Calculated properties

crystal	space group	system	method	remark	formation energy per atom [eV per atom]
C$_2$N$_2$S$_4$Sc$_3$Y$_5$	Cm	-	r2SCAN	-	-1.86
Ba2N2F	C2/c	-	HSE06	doubtful: it includes the strain energy of another functional's geometry	-1.55
Ir$_2$La$_3$NiZn$_3$	P-62m	-	WC	doubtful: it includes the strain energy of another functional's geometry	-0.51
AsBiRu	P2$_1$/c	-	PBEsol	-	-0.12
NiPdPt$_{10}$	Cm	-	r2SCAN	doubtful	0.02
InMg$_2$O$_6$Sb	R3	-	PBEsol+D3(BJ)	doubtful: it includes the strain energy of another functional's geometry	-2.20
Bi$_2$CuY	P4/nmm	-	PET-MAD-S 1.6 (machine-learned potential)	-	-0.49
Ta3NbC5	Cm	-	PET-OMat-S (machine-learned potential)	-	-0.19
CoMnNi$_2$	I4/mmm	-	N12	doubtful: it includes the strain energy of another functional's geometry	0.00
CrMo2WPt4Pd4	Pmm2	-	PBEsol	-	-0.23
LiNb$_2$O$_{12}$Sr$_4$Ta	I4/mmm	-	vdW-DF-C09	doubtful: it includes the strain energy of another functional's geometry	-3.22
VSCl	C2/m	sheet, 1 layer	rVV10	-	-1.16
PSc$_3$Te	P2$_1$/m	-	r2SCAN+SOC	doubtful: it includes the strain energy of another functional's geometry	-1.25
CuGdO$_3$	Pnma	-	r2SCAN	-	-2.21
KScSe2	R-3m	-	HSE06	-	-1.83
arsenopyrite-type AsFeSe	-	-	PBEsol	-	-0.42